HSE06 hybrid DFT run on baddeleyite-type HfO2, vacancy–vacancy complex (V_O–V_O), charge -1, spin 1/2, on the O site with 4 Hf at a mean 2.20 Å and the O site with 4 Hf at a mean 2.20 Å, about Ci symmetry finished: total net spin on hafnium atoms = 0.75 electrons, total net spin on oxygen atoms = 0.25 electrons